{"compound": "MnFe2ZnN", "space_group": "#123", "system": "neutral Fe antisite on the Zn site (Fe_Zn), cell size N_atoms = 30", "method": "r²SCAN", "mean outward shift of the defect site's first shell of neighbours [Å]": -0.023, "largest shift of a host atom [Å]": 0.042}